DFT results

According to rev-vdW-DF2, the reaction N2H4* → NH2NH* + H* on Ir(111) precovered with 2.5 Me-amd per nm² (1.61 nm² cell, Me-amd: N,N'-dimethylacetamidinate) has a dTS(N-H), breaking bond of 1.41 Å, an imaginary frequency of the transition state (magnitude, rigid slab) of 1183 cm^-1, a transition-state net Bader charge of the adsorbate of 0.01 e and a ΔZPE‡ (forward) of -0.20 eV.